Formula  Symmetry  Functional  Result
tetragonal ordered Cd0.5Zn0.5GeP2  I-4, No. 82  r2SCAN  principal component of the electric field gradient at the cadmium site 2.25 ×10²¹ V/m²; (Vxx − Vyy)/Vzz at the Cd site 0.00; principal component of the electric field gradient at the zinc site 2.00 ×10²¹ V/m²; (Vxx − Vyy)/Vzz at the Zn site 0.00; size of the Zn NMR quadrupolar coupling CQ 5.91 MHz; highest zero-field quadrupole resonance frequency of the Zn nuclei 1.77 MHz
monoclinic K5AtO6  C2/m, No. 12  r2SCAN shifted to the HSE06 gap  refractive index extrapolated to infinite wavelength 1.75; electronic part of the relative permittivity (εel) 3.06; refractive index at 589 nm 1.80; Δn (long-wavelength limit) 0.011; birefringence at a wavelength of 589 nm 0.014; direct optical absorption onset E_onset at 1 μm⁻¹ 3.18 eV
rhombohedral K2Sn(NH2)6  R-3, No. 148  r2SCAN  theoretical direct gap Eg,dir with spin-orbit coupling included 2.96 eV
hexagonal LiGdSn  P63mc, No. 186  r2SCAN  logarithmic derivative of the magnetic moment with respect to volume 0.02; K 54.5 GPa
tetragonal Ta2AuZn  P4mm, No. 99  r2SCAN  DOS(EF) (with SOC) 0.59 per eV per atom
Sr5Mg4Ga4  I4/m  r2SCAN  saturation magnetic polarisation Js 0.012 T; spin polarization at the Fermi level -25 %
monoclinic C20H18OS  P21, No. 4  r2SCAN+rVV10  size of the S NMR quadrupolar coupling CQ 26.2 MHz; highest zero-field quadrupole resonance frequency of the S nuclei 13.4 MHz
Rb4Np3PuO12  C2/m  r2SCAN+U  energy above the convex hull 50 meV per atom; D_calc 7.61 g/cm^3